Simulation summary

We ran r2SCAN on Cl bound to the Zr vacancy in ZrN (zirconium nitride) (Fm-3m) (remark: not checked against measurements; the small cell strains the interstitial, raising its energy) and found that its log10 of the vacancies per host atom needed to trap half of the Cl (100 °C) is -46.8, its log10 of the vacancies per host atom needed to trap half of the Cl (400 °C) is -26.1 and its log10 of the vacancies per host atom needed to trap half of the Cl (800 °C) is -16.6.

When Cl trapped at a vacancy of Os in OsAl (Pm-3m) is calculated with PBEsol on rescaled r²SCAN geometries (remark: not checked against measurements), the log10 of the vacancies per host atom needed to trap half of the Cl (100 °C) is -61.5, the log10 of the vacancies per host atom needed to trap half of the Cl (400 °C) is -34.9 and the log10 of the vacancies per host atom needed to trap half of the Cl (800 °C) is -22.5.